DFT results

Within r²SCAN+U, PdZnCuF$_{6}$ (C2/c) is found to have a volume per atom of 12.2 A^3/atom. GaCdIBr$_{4}$ (C2/m) was studied in r²SCAN+rVV10, where its mean Cd Bader volume equals 21.7 Å3, its mean Ga Bader volume equals 13.0 Å3, its mean I Bader volume equals 48.6 Å3 and its mean Br Bader volume equals 40.9 Å3. Within r²SCAN+rVV10 shifted to the HSE06 gap, C$_{6}$H$_{14}$Cl$_{4}$N$_{4}$ (Pnnm) is found to have an index of refraction for a-polarized light (589 nm) of 1.81, a real part of the refractive index for E ∥ b at 589 nm of 1.71 and a refractive index n$_{c}$ at 589 nm of 1.87. Within r²SCAN, Ba3Ga2Al3 (P63/mmc) is found to have a barium 5p occupation number per atom of 5.9, an occupied Ba 5p band center relative to the Fermi level of -13.94 eV, a gallium 4s occupation number per atom of 1.4, an occupied Ga 4s band center relative to the Fermi level of -5.57 eV, a gallium 4p occupation number per atom of 2.8 and an occupied Ga 4p band center relative to the Fermi level of -1.68 eV.